Calculations on the (0001) surface of Mn3N2 (R-3c) (9.1 Å film) with PBEsol yield a density of states within about 0.2 eV of the Fermi energy of 0.828 states/eV per atom, a degree of spin polarisation around EF of -24.45 % and a largest single-site spin moment (m_max) of 1.534 μB.
With r2SCAN, we obtain for the (110) surface of Ba2Cd (I4/mmm) (14.8 Å film) a density of states within about 0.2 eV of the Fermi energy of 1.098 states/eV per atom.